DFT results

With r2SCAN, we obtain for O vacancy with added F near the amorphous SiO2/amorphous InGaZnO4 interface (model 2) (0.5 Å into the amorphous InGaZnO4 from interface 2) (remark: one site in one model; shallow levels aren't counted) a lowest-formation-energy charge state across the whole amorphous InGaZnO4 band gap of 1 e.
Calculations on H interstitial near the amorphous HfO2/amorphous InGaZnO4 interface (5.8 Å into the amorphous InGaZnO4 from interface 2, bonded to 1 O at charge +1, bonded to 1 O at charge -1) with HSE06 (remark: one site in one model; shallow levels aren't counted) yield a lowest-formation-energy charge state across the whole amorphous InGaZnO4 band gap of 1 e.
Calculations on V_O near the a-Al2O3/a-InGaZnO4 interface (2.0 Å into the amorphous Al2O3 from interface 2, at a site bonded to 2 Al) with TASK (remark: one site in one model; shallow levels aren't counted; a lower structure may be missing) yield a lowest-formation-energy charge state across the whole amorphous InGaZnO4 band gap of 2 e.